Computed values

cubic ZrO2 by DFT-PBEsol → directionally averaged hole effective mass (harmonic mean) 0.704 m0
MnS (Cmc21, no. 36), in the MnSe lattice by BLYP+U → largest atomic spin magnetic moment 4.539 Bohr magnetons; vs experiment: unstrained MnS (α, Fm-3m): ordered moment 5 μB (for Mn, low temperature, neutron diffraction)
In3BAs4 (Pm), +1.5% uniaxial strain along [010] by PET-OMat-S (machine-learned potential) → elastic strain energy 1.089 meV/atom, uniaxial stress σ (positive in tension) 0.943 GPa
NdLaAg2O4 (I-4m2, no. 119) by MACE-MPA-0 (machine-learned potential) (remark: without LO-TO splitting) → ω_max(Γ) 342 cm^-1